{"formula": "α-cristobalite SiO₂(101) surface with 4.9 single silanol groups per nm²", "case": "band of the O-C stretch of CH3 bonded to O (2 modes per cell) at the reacting site after the step O-H* + Si(nPr)(OMe)3 → O-Si(nPr)(OMe)2* + MeOH, 1.6 nm² supercell", "xc": "r2SCAN+rVV10", "remark": "the product may have lower forms", "average length of the stretching bonds [Å]": 1.433, "bond-parallel Cartesian force constant k∥ between the two bonded atoms [eV/Å²]": 20.0, "contribution of the assigned motion to the band [%]": 68}